Computed values

Q: What does r²SCAN+rVV10 give for antipolar HfO2 (orthorhombic, Pbca, No. 61) with site occupancies of 6.25% Sc (cation) and 3.12% F (anion) (stress-free, Hf30Sc2O62F2 SQS supercell, one configuration) (remark: not checked against measurements)?
A: The computed bandgap (counting any defect levels) is 4.83 eV.

Q: What does transition-state theory on r²SCAN+rVV10 give for the reaction C3H9Si* + H2 → C3H10Si + H* at a full inhibitor layer of (dimethylamino)trimethylsilane (bound by SiMe3(NMe2) + H* → SiC3H9* + C2H7N; 3.0 per nm²) on hydroxylated monoclinic ZrO2(-111), with 4.5 bridging OH per nm² (1.33 nm² cell, gas at 10 Pa) (remark: this method missed its lab check on layers' densities and losses; with estimated vibrations)?
A: The log₁₀ of the net reaction rate per surface site (s⁻¹) at 150 °C, side reactions ignored is -22.1, the log₁₀ of the net reaction rate per surface site (s⁻¹) at 250 °C, side reactions ignored is -17.3, the log₁₀ of the net reaction rate per surface site (s⁻¹) at 350 °C, side reactions ignored is -14.1 and the log₁₀ of the net reaction rate per surface site (s⁻¹) at 450 °C, side reactions ignored is -11.7.

Task: estimate the PBEsol result for the B step (close-packed, with a triangular microfacet) on the N-ended (111) surface of TiN (Fm-3m) (unreconstructed, one layer high, from the vicinal (331) surface with terraces 6.0 Å wide, lowest-energy edge termination in PBEsol at midway chemical potentials, whose least coordinated atom is N with 3 neighbours, with 0.67 fewer N atoms per period than the crystal and its terraces would have, for the Ti atom with 4 neighbours within 2.53 Å).
Answer: displacement Δz from the ideal bulk site along the outward normal of the vicinal surface -0.23 Å, mean bond strain with respect to the bulk crystal -6.3 % and occupied d-band center relative to the Fermi level -3.45 eV

Q: What does PBEsol ΔSCF on r²SCAN+rVV10 geometries give for a Si atom (bonded to 3 C and Cl) of intact adsorbed SiMe3Cl on Ir(111), with a quarter layer of O in fcc hollows (2×2) (coverage 0.98 per nm²) (remark: not checked against measurements; at best metastable, as a reacted form is lower)?
A: The vacuum-referenced Si 2p3/2 binding-energy shift (work function of the adsorbate-free surface added) vs. Si bonded to 3 C and Cl in gas-phase trimethylsilyl chloride is -0.33 eV.

Task: estimate the HSE06-D3(BJ)//r²SCAN+rVV10 result for the etch reaction 1/2 In2O3(s) + 3 Hacac(g) → In(acac)3(g) + 1.5 H2O(g) of bulk In2O3 (Ia-3) (remark: only r2SCAN+rVV10 has a lab check's verdict).
Answer: total reaction energy per atom removed 0.20 eV

Q: What does PBEsol give for adsorbed atomic O on the (111) surface of Rh (Fm-3m) (unreconstructed, with the B step (close-packed, with a triangular microfacet), on the vicinal (332) surface with terraces 12.3 Å wide, one O per 8.0 Å of step) (remark: not checked against measurements)?
A: The E_terrace − E_step (total energies at the most stable site of each kind, positive if the step is preferred) is 0.18 eV, the change in step energy per unit length on moving O from the terrace to the step is -23 meV/Å, the log10 enrichment factor of the preferred step site over the preferred terrace site from dilute-limit Boltzmann statistics at 25 °C is 3.1, the log10 enrichment factor of the preferred step site over the preferred terrace site from dilute-limit Boltzmann statistics at 200 °C is 2.0 and the log10 enrichment factor of the preferred step site over the preferred terrace site from dilute-limit Boltzmann statistics at 400 °C is 1.4.

Task: estimate the LAK on r²SCAN geometries result for an O atom (bonded to 1 Ga and 2 Zn; 2.52 Å from the defect) at an O vacancy holding two H (charge +2; as one H on metal and a hydroxyl; the missing O was bonded to 2 In and 2 Zn; nearest metals In at 1.9 Å, In at 2.1 Å, Zn at 2.4 Å, Zn at 3.1 Å and Ga at 3.6 Å) in a-InGaZnO4 at a low density of 5.53 g/cm³ (remark: such values missed their lab check; a learned potential made the glass).
Answer: ¹⁷O C_Q 4.26 MHz

Q: What does rev-vdW-DF2 give for the C2H4/NiAl(110) adsorption system (Al/Ni-terminated, 6.4 Al(CH3)/nm² preadsorbed) (simulation cell of 0.94 nm² in the surface plane) (remark: this method missed its lab check on clean surfaces; it binds differently on the clean surface)?
A: The ΔE_ads relative to the clean surface (positive = weaker adsorption) is 0.35 eV.

Task: estimate the HSE06 result for interstitial C near the interface of SiO2 on the polar faces of 4H-SiC (2.4 Å into the 4H-SiC from interface 2, the C face, (000-1), of 4H-SiC against SiO2, bonded to 2 C at charge +2, bonded to 2 C + 2 Si at charge -2) (remark: one site in one model).
Answer: total spin moment in charge state -1 1 μB, shortest interatomic distance from the C atom to a bonded neighbor, C, charge state -1 1.47 Å, IAO partial charge on C (charge state -1) -0.49 e and Hirshfeld spin moment of the C atom carrying the most spin, charge state -1 0.32 μB

Task: estimate the PBEsol on rescaled r²SCAN geometries result for a free-standing (111) slab, 1.15 nm thick, of aluminium (Al) (Fm-3m, cubic) (thickness: 5 atomic layers, top-side adsorbate: ordered O at 7.3 atoms/nm², temperature: 300 K, transport direction: [1-21]) (remark: not checked against measurements).
Answer: ballistic-limit G/W 13.3 G₀/nm, ballistic conductance per unit area 0.890 ×10¹⁵ S/m², specific ballistic conductance (G/A) divided by its bulk value 0.594, conductivity ratio σ/σ_bulk assuming equal, constant relaxation times 0.357 and fraction of the adsorbate-free film's ballistic conductance along the same lattice direction 0.629

Task: estimate the rev-vdW-DF2 result for Sn adatom on free-standing monolayer 2H-MoSe2 (remark: such values missed their lab check).
Answer: transition level ε(2+/+) measured from the VBM -0.23 eV, transition level ε(2+/+) measured down from the CBM 1.72 eV, (+2/+1) charge transition level relative to the vacuum level -5.76 eV, transition level ε(+/0) measured from the VBM 0.62 eV, transition level ε(+/0) measured down from the CBM 0.87 eV and (+1/0) charge transition level relative to the vacuum level -4.91 eV

Q: What does r²SCAN+rVV10 give for the ligand transfer F* + HI → I* + HF, which hands I to a top Si atom (originally bonded to 3 O and 1 F) on crystalline SiO2 in the α-cristobalite form, (101) face, with 4.9 F atoms/nm² (lateral cell area of 1.63 nm²)?
A: The ΔE_ZPE for the barrier measured from the adsorbed state is -0.01 eV, the ΔZPE‡ (separated reactants → TS) is 0.01 eV, the zero-point vibrational energy correction to the adsorption energy before reaction is 0.02 eV and the ZPE(separated products) − ZPE(separated reactants) is 0.04 eV.

Q: What does B3LYP-D4/C-PCM with 12 explicit outer waters give for C8H6O4(aq) (singlet, protonated at carboxyl O ×2; ligand, in any protonation state: phthalate)?
A: The mean number of hydrogen bonds accepted from the solute by outer-shell water molecules is 2 and the average number of HBs accepted from the outer solvating waters is 3.

Q: What does HSE06+rVV10 on r²SCAN+rVV10 geometries give for one Ca atom on free-standing pristine monolayer h-BN (remark: not checked against measurements)?
A: The Eb for penetration through the sheet, from the landing site is 8.33 eV.

Q: What does LC-ωPBE-D3(BJ)/SMD//B3LYP-D4 give for Ti–O bond cleavage in Ti(OH)2F-OTi(OH)3 (a cluster model of TiO2) by HF2⁻ in aqueous solution (1 M etchant, 3 extra explicit solvent waters, competing path to the lowest found, bond from metal to incoming group forms first) (remark: this method missed its lab check; the metal has fewer neighbors than in many solids, so may react far more easily than its film; the metal may hold too few waters; ωB97M-V's barriers on metals are below measured ones; forms with a further bridge, which can be much lower, were left out)?
A: The effective activation Gibbs energy at 25 °C (maximum rise above the lowest preceding minimum, reactants included) is 55.5 kJ mol⁻¹.

Q: What does PBE0-D3(BJ)//ωB97X-D3(BJ) give for the gas-phase ligand exchange NbBr5 + Zn(C2H5)2 → Nb(C2H5)Br4 + Zn(C2H5)Br (remark: not checked against measurements)?
A: The ΔHr(T = 298 K) is -67.2 kJ mol⁻¹.

Q: What does r²SCAN+rVV10 give for an O vacancy in the near-interface region of amorphous HfO2 on a single WSe2 layer (site with bonds to 3 Hf in the amorphous HfO2 layer, 4.2 Å from interface 2, EF at the top of the monolayer WSe2 valence band, with respect to O2 molecules) (remark: one site in one model; not checked against measurements)?
A: The formation energy (q = +1) is 5.43 eV.

Q: What does vdW-DF2 give for SiBr4 on an otherwise clean Ru(0001) surface (coverage 0.99 per nm², reacted: split into SiBr (on Ru) and 3 × Br (on Ru), 3 Br-Si bonds opened) (remark: the same calculation in r2SCAN+rVV10 missed its lab check; other products may be lower)?
A: The E_ads for reactive adsorption from the gas phase (negative if exothermic) is -4.35 eV.

Task: estimate the r²SCAN+rVV10 on rescaled r²SCAN geometries result for migration of the Cl interstitial in platinum (Pt) (Fm-3m, cubic) (remark: not checked against measurements; run without spin, though r2SCAN would give the crystal moments; the small cell strains the interstitial, raising its energy; the small cell strains the saddle, raising its energy).
Answer: classical energy barrier to three-dimensional migration (no ZPE) 1.02 eV and migration energy Em for three-dimensional diffusion including r2SCAN ZPE 0.99 eV

Q: What does RPBE + transition-state theory with r²SCAN vibrations give for an Al self-interstitial in AlOs (Pm-3m, cubic) (remark: the same calculation in r2SCAN missed its lab check on diffusion in compounds; a lower path may exist; uses lower magnetic states in which it wasn't relaxed)?
A: The base-10 logarithm of the defect diffusivity in cm²/s at 300 °C is -5.7.

Q: What does scalar-relativistic r²SCAN give for an isolated neutral Ti–Tc atom pair (head-on approach along the lowest potential curve found, at the stated c.m. energy) (remark: not checked against measurements)?
A: The turning-point distance for a collision energy of 300 eV is 0.797 Å, the turning-point distance for a collision energy of 1000 eV is 0.583 Å and the turning-point distance for a collision energy of 3000 eV is 0.4017 Å.

Q: What does r²SCAN ΔSCF give for a Ti atom (bonded to 1 O at 1.92 Å, 4 N at 1.94 to 2.13 Å and 1 F at 2.33 Å; bonded to the added F; in the electrode's outer plane) at F on N's site (in the electrode's outer plane) in a stack of monoclinic HfO2(010) sandwiched between TiN(001) electrodes with an excess of 3.7 O atoms/nm² (remark: atoms' shifts narrowly missed their lab check; one small model of the interface)?
A: The XPS binding energy of Ti 2p3/2 with respect to the Fermi level, calibrated to a single experimental line is 455.58 eV and the Ti 2p XPS peak shift on the binding-energy scale, measured from the mean position inside the defect-free electrode is 0.61 eV.

Task: estimate the B3LYP-D4/C-PCM result for the intermediate in the aqueous cleavage of the Ga-O bond of Ga(OH)2(H2O)-OSn(OH)3 (a cluster model of an oxide of In, Ga, Zn or Sn, such as IGZO or ITO) by HCl (3 further explicit waters, etchant at 1 mol/L, its parts already together, a path on which the metal first binds the new group; at this point: with the bond whole and a new group other than water on the metal).
Answer: distance between the central Ga and the leaving O 1.918 Å, Ga-Cl bond length (entering group) 2.193 Å and angle between the newly formed bond and the leaving-group bond 111 deg

Task: estimate the r²SCAN+rVV10 result for the reaction O-H* + Ru(tmm)(CO)3 → O-Ru(CO)3(tmm·H)* (Ru(tmm)(CO)3 = tricarbonyl(trimethylenemethane)ruthenium) on OH-passivated 4H-SiC(0001) (one Si–OH bond per topmost Si) (lateral cell area: 0.98 nm²) (remark: this method missed its lab check on barriers; on the hexagonally stacked one of this polytype's two terraces).
Answer: activation energy from the adsorbed state 1.95 eV and saddle-point energy relative to the isolated reactants 1.46 eV

Task: estimate the r²SCAN+rVV10 result for a freestanding (11-20)-oriented film of wurtzite AlN (P63mc, 10 cation layers thick) (-2% in-plane biaxial strain, unpassivated) (remark: not checked against measurements).
Answer: distance between cation planes 1 and 2, counting inward from the surface (average of top and bottom faces) 1.366 Å, distance between cation planes 2 and 3, counting inward from the surface (average of top and bottom faces) 1.626 Å, distance between cation planes 3 and 4, counting inward from the surface (average of top and bottom faces) 1.558 Å, distance between cation planes 4 and 5, counting inward from the surface (average of top and bottom faces) 1.578 Å and distance between cation planes 5 and 6, counting inward from the surface (average of top and bottom faces) 1.569 Å

Q: What does r²SCAN+rVV10//rev-vdW-DF2 give for solid Zr(C5Me5)(iPr-famd)Cl2 (molecular crystal, space group P212121, 4 formula units per primitive cell, an ordered model of a disordered crystal) (remark: the same calculation in rev-vdW-DF2 missed its lab check on differences between like compounds)?
A: The ΔE_sub (static, no vibrations) is 137.6 kJ mol⁻¹ and the heat of sublimation at 298 K (approximated as static energy − 2RT) is 132.6 kJ mol⁻¹.

Task: estimate the r²SCAN-D4//ωB97X-D3(BJ) result for the gas-phase dissociation Mo(C2H4)(CO) → Mo(C2H4) + CO (remark: not checked against measurements; a ground state's spin is unsure).
Answer: ΔE_diss(0 K) 1.46 eV

Task: estimate the transition-state theory on PBE0-D3(BJ) result for the gas-phase reaction Zr(OiPr)4 + H2S → Zr(OiPr)3(SH) + iPrOH (remark: not checked against measurements; the saddle lies below the separated products; the barrier from the reactants' complex may be much higher).
Answer: base-10 logarithm of the per-molecule reaction rate in s⁻¹ at 200 °C and p(co-reactant) = 100 Pa 0.6, base-10 logarithm of the per-molecule reaction rate in s⁻¹ at 300 °C and p(co-reactant) = 100 Pa 0.6 and base-10 logarithm of the per-molecule reaction rate in s⁻¹ at 400 °C and p(co-reactant) = 100 Pa 0.7

Q: What does transition-state theory on r²SCAN+rVV10 give for Mo(CO)6 adsorbed on a full inhibitor layer of pyrrole (bound by pyrrole → C4H4N* + ½ H2; 4.7 per nm²), less one molecule per cell, on clean W(110) (lateral cell area: 1.48 nm²) (remark: not checked against measurements; with estimated vibrations)?
A: The kB T² d ln k_des/dT for molecular desorption at 250 °C is 0.96 eV, the log10 of the desorption prefactor of the molecularly adsorbed species in s⁻¹ at 250 °C is 19.5, the log10[k_des,mol (s⁻¹)] at 150 °C is 8.1, the log10[k_des,mol (s⁻¹)] at 250 °C is 10.3 and the log10[k_des,mol (s⁻¹)] at 350 °C is 11.7.

Task: estimate the transition-state theory on r²SCAN+rVV10 (no better than guessing on published processes) result for the initial uptake of HfI4 after the inhibitor acetylacetone (enol) (100 Pa; a layer with a one-molecule gap in each cell wherever it stays) on clean W(110) vs. amorphous SiO2 with 4.1 OH/nm² (gas-phase precursor at a pressure of 10 Pa) (remark: this method missed its lab check on sticking probabilities; first steps on ideal surfaces, not a film's selectivity; one patch of a glass that a learned potential made; the reference surface relaxed to a lower form; the slab has a lower form; this approach missed its lab check on selectivity; uptake on W(110) may be too high).
Answer: log10 of the W(110)/SiO2 uptake rate ratio at 150 °C 0.0, log10 of the W(110)/SiO2 uptake rate ratio at 250 °C 0.0 and log10 of the W(110)/SiO2 uptake rate ratio at 350 °C 0.0

Task: estimate the HSE06 (partly with r²SCAN force constants) + T-matrix and Boltzmann transport result for P substituting for Si in beta-trisilicon tetranitride (orientationally averaged, -1 charge state, P displaced on relaxation into an interstitial–vacancy-like pair, without phonon–carrier scattering) (remark: the same calculation in r2SCAN missed its lab check on dopants that give free carriers; the defect's scattering is probably a little low; this method makes the pure crystal's conductivity far too high; a defect's relative effect may be much too large).
Answer: defect concentration for a 10% reduction in lattice thermal conductivity at 300 K 8.8e+18 per cm³ and defect concentration for a 50% reduction in lattice thermal conductivity at 300 K 1.3e+20 per cm³

Task: estimate the optB88-vdW//rev-vdW-DF2 result for the reaction Al(C2H5)Cl2* → AlCl2* + C2H5* on Al/Sc-terminated Al3Sc(111) (remark: the same calculation in rev-vdW-DF2 missed its lab check).
Answer: forward activation barrier from the adsorbed reactant 0.87 eV and apparent activation energy relative to the gas-phase reactant -0.99 eV